First-principles data

At the HLE17 level, CdMg3O4 (Pmm2) shows a mean electron effective mass of 0.40 electron masses.
According to SevenNet-0 (machine-learned potential), MnPt6In (#123) has a lowest optical phonon at the zone centre (negative if imaginary) of 53.93 cm⁻¹.
According to rev-vdW-DF2, AuBi (#51) has a density of 13.54 g/cm³, a mean distance to the nearest neighbour of 2.921 Å, a lattice constant a of 5.962 Å, a lattice constant b of 4.248 Å and a mean distance from the Au site to its first shell of neighbours of 3.112 Å.
According to Stillinger-Weber (force field), Cd2Hg5S7 (#160) has a volume of 25.0 Å³ per atom.